Computed values

When Hg24Cd7CoSe32 (Cm) is calculated with r²SCAN+rVV10, the calculated band gap is 0.0 eV.

When TeS2 (R-3m) is calculated with optB86b-vdW, the calculated band gap is 0.3 eV.

When SmCuAl (P-62m) is calculated with r²SCAN, the shear modulus is 37 GPa and the Young's modulus is 97 GPa.

When Pb2As2S5 (P21) is calculated with r²SCAN+rVV10, the density is 5.63 g/cm³, the energy above competing phases is -11 meV/atom and the cohesive energy is 3.49 eV/atom. In the lab, it shows a density of 5.53 g/cm³ (dufrenoysite, single crystal).

When Nd2Ir (Pnma) is calculated with r²SCAN, harmonic, the lowest optical phonon at Γ (negative if imaginary) by r2SCAN is 35 cm⁻¹, the highest phonon at Γ without the LO shift by r2SCAN is 151 cm⁻¹, the lowest phonon among the waves that double the cell (negative if imaginary) by r2SCAN is 20 cm⁻¹, the most imaginary phonon (negative, or 0 if there is none) by r2SCAN is 0 cm⁻¹, the top of the phonon spectrum by r2SCAN is 156 cm⁻¹ and the mean phonon frequency by r2SCAN is 93 cm⁻¹.

We ran the study of doping limits (r²SCAN, against HSE06's band edges) on Dy2B4O9 (P-1) and found that its n-type doping limit below the conduction-band bottom is 2.19 eV.

When the (11-21) surface of Li3Ag3Sn (P63/m) is calculated with r²SCAN+rVV10, the work function is 3.5 eV.

We ran r²SCAN on TaNb4B6 (Cmmm) and found that its surface energy of the lowest termination of the easiest face at the B-rich limit is 2.99 J/m² and its work function of the lowest termination of the easiest face at the B-rich limit is 5.39 eV.